Computed values

Formula, Symmetry, Theory, Reflectivity for light of wavelength 450 nm [%], Reflectivity for light of wavelength 550 nm [%], Reflectivity for light of wavelength 633 nm [%], Reflectivity for light of wavelength 650 nm [%]
RuTi2Zn, No. 123, r²SCAN, 49, 54, 58, 58
Ba2Pd6InBi, C2/m, r²SCAN, 53, 54, 52, 51